crystal, symmetry, system, method, remark, result
CdPbAs2, "P-4m2, #115", at 4 GPa, PBE, without LO-TO splitting, highest optical phonon frequency at Γ 211 cm^-1
MoSiC2, P3m1, +1.5% uniaxial strain along [0001], PET-OMat-S (machine-learned potential), -, atomic volume 11.7 Å3/atom
4H-copper, -, -, LDA (VWN), -, "near-Fermi-level density of states (DOS, window half-width ≈ 0.2 eV) 0.315 states/eV per atom"
Sn2CdZnO4, "Pm, #6", -, MACE-MPA-0 (machine-learned potential), -, "G_H 15.25 GPa; Hill-averaged Young's modulus 41.72 GPa; Voigt-Reuss-Hill Poisson ratio ν_VRH 0.368; longitudinal wave velocity of the polycrystalline aggregate 3.467 km/s; speed of sound (shear waves, polycrystal) 1.583 km/s; Debye temperature (elastic) 209.3 K"